DFT results

[HSE06] ordered Ga₀.₈Al₀.₂P₀.₆Sb₀.₄ (space group #8), (010)-oriented surface, 6.1 Å film: E_vac − E_VBM = 5.5 eV
[MACE-MPA-0 (machine-learned potential)] Al5P2Sb3 (space group Imm2): enthalpy of formation = -0.3 eV/atom